Q: What does DD-PBE0 + transition-state theory with r2SCAN prefactors give for hydrogen interstitial (H_i) in amorphous In-W oxide with In:W = 5:1 (remark: a learned potential made the glass; the activation energy is too high, to judge by measurements on In-Ga-Zn oxides)?
A: The sample-to-sample σ of the diffusion activation energy E_a(D), charge +1, temperature range 100–400 °C is 0.23 eV.

Q: What does r2SCAN + transition-state theory give for H interstitial in amorphous In-Ga-Zn-O (In:Ga:Zn = 1:2:1) (remark: a learned potential made the glass; the activation energy is too high, to judge by measurements)?
A: The sample-to-sample σ of the diffusion activation energy E_a(D), charge +1, temperature range 100–400 °C is 0.20 eV.

Task: estimate the HSE06 (relaxed in HSE06) + transition-state theory with r2SCAN prefactors result for oxygen vacancy in amorphous In–Zn–O (In:Zn = 5:1) (remark: a learned potential made the glass; not checked against measurements).
Answer: sample-to-sample σ of the diffusion activation energy E_a(D), charge +2, temperature range 100–400 °C 0.20 eV

Q: What does r2SCAN + transition-state theory give for interstitial H in amorphous In-Ga-Mg oxide (In:Ga:Mg = 1:1:1) (remark: a learned potential made the glass; the activation energy is too high, to judge by measurements on In-Ga-Zn oxides)?
A: The sample-to-sample σ of the diffusion activation energy E_a(D), charge +1, temperature range 100–400 °C is 0.32 eV.

Q: What does DD-PBE0 + transition-state theory with r2SCAN prefactors give for hydrogen interstitial (H_i) in amorphous Sn-Zn oxide with Sn:Zn = 1:2 (remark: a learned potential made the glass; the activation energy is too high, to judge by measurements on In-Ga-Zn oxides)?
A: The sample-to-sample σ of the diffusion activation energy E_a(D), charge +1, temperature range 100–400 °C is 0.10 eV.